DFT results

Task: estimate the HSE06 result for bismuth at the phosphorus position in zinc blende GaP (#216) (3.7% Bi doping).
Answer: a-axis length 5.496 Å, average distance from the impurity site to the 4 nearest atoms 2.594 Å and volumetric strain based on volume per atom 1.734 %

Task: estimate the GGA-PBEsol result for RhPtGe (#216) (remark: without LO-TO splitting).
Answer: highest Γ-point phonon frequency 248 1/cm

Task: estimate the mBEEF result for a film with its surfaces parallel to the (001) planes of YIr4Ga6 (slab thickness of about 9 Å, indexed in the ordered cell, Ga atoms nearest the surface replaced with Ge).
Answer: theoretical band gap 0.0 eV

Q: What does r²SCAN give for ordered Ta0.8Nb0.2W (#123)?
A: The DOS near EF (about ±0.2 eV) is 0.693 states/eV per atom.

Q: What does BLYP give for La5Ir2O12 (#12)?
A: The DOS near EF (about ±0.4 eV) is 0.336 states/eV per atom.

Task: estimate the PET-OMAD-S (machine-learned potential) result for Ag7Cu(110) (#123) (t_film = 10.1 Å).
Answer: surface energy 1.2 J/m^2

Task: estimate the LDA result for cadmium at the zinc position in Mg3AuZn2 (#123) (1 in every 8 substituted).
Answer: DOS near EF (about ±0.4 eV) 0.287 states/eV per atom

Q: What does r²SCAN give for ordered Cs0.5K0.5ClF (#107)?
A: The theoretical largest energy gap near the Fermi level is 3.211 eV and the theoretical electronic gap between occupied and empty levels is 3.211 eV.

Q: What does GGA-PBEsol give for the neutral oxygen interstitial in YAlSi (#157) (vs. pure elements, 27 atoms/cell)?
A: The energy of formation is -3.3 eV.

Q: What does GGA-PBEsol give for GaAl6N7 (#44)?
A: The formation energy from the elements is -1.4 eV atom⁻¹.

Q: What does r²SCAN give for Zn3Al3Ga2 (#166)?
A: The formation energy from the elements is 0.1 eV atom⁻¹.

Task: estimate the r²SCAN result for the (001) surface of ScMoO4F (C2/m) (14.8 Å film).
Answer: valence band maximum below the vacuum level 9.3 eV